Calculated properties

We ran HISS on interstitial O near the interface of SiO2 on 4H-SiC(1-100) (0.0 Å into the 4H-SiC from interface 2, bonded to 2 Si at charge +1, bonded to 2 Si at charge -2) (remark: one site in one model; shallow levels aren't counted; the defect moves or rebonds away from this site) and found that its trap charge state in equilibrium with EF at Ev of 4H-SiC is 0.00 e and its stable charge q for a Fermi energy at the 4H-SiC conduction-band edge is -2 e.